Simulation summary

Tl2PbOsO6 in R-3 | Boltzmann transport in two models of scattering (r2SCAN's bands fitted to HSE06's, with spin-orbit coupling) | two-signed Seebeck coefficient S (T = 600 K) -57 μV/K
Cu2MgHfSe4 in Pm, temperature: 600, doping: 20 | r2SCAN | two-signed Seebeck coefficient S (T = 600 K) 354 μV/K | p-type power factor along the optimal axis relative to the polycrystalline average 1.35
Hg2O in P-1, temperature: 600, doping: 20 | r2SCAN | two-signed Seebeck coefficient S (T = 600 K) 0 μV/K